Calculated properties

Within transition-state theory on RPBE//r2SCAN+rVV10, the reaction O-SiHCl2* + H2 → O-SiH2Cl* + HCl (co-reactant's ligand exchange; following O-H* + SiHCl3 → O-SiHCl2* + HCl; the grafted Si is bonded to one O of the surface) on α-cristobalite SiO2(101) surface with 4.9 single silanol groups/nm² (computational cell spanning 1.63 nm^2) (remark: r2SCAN+rVV10 missed its lab check on barriers) is found to have a log10 reaction rate (s⁻¹ per free site, from the gas, 1 Torr, 100 °C) of -26.0, a log10 reaction rate (s⁻¹ per free site, from the gas, 1 Torr, 200 °C) of -19.6, a log10 reaction rate (s⁻¹ per free site, from the gas, 1 Torr, 300 °C) of -15.5 and a log10 reaction rate (s⁻¹ per free site, from the gas, 1 Torr, 400 °C) of -12.6.